Compound	Case	Functional	Remark	Core-level Hf 4f7/2 binding-energy shift (relative to the substrate's own line) [eV]	Initial-state part of the Hf 4f7/2 shift (relative to the substrate's own line) [eV]	Final-state (screening) part of the Hf 4f7/2 shift (relative to the substrate's own line) [eV]
(-111)-oriented monoclinic HfO2 after surface hydroxylation (2.3 × 10¹⁴ terminal and 2.3 × 10¹⁴ bridging OH groups/cm²)	surface Hf atom (bonded to 6 O, and to F of the adsorbate; 1.6 Å below the adsorbate-free surface's top heavy atom; one of 2 alike) beside intact adsorbed MoF6, adsorption density 0.76 nm⁻²	r²SCAN ΔSCF on r²SCAN+rVV10 geometries	its lab check passed, but had no case like this; partly dissociated, with a bond stretched by over 18%; less sure for a transition metal in a compound	0.27	0.08	0.19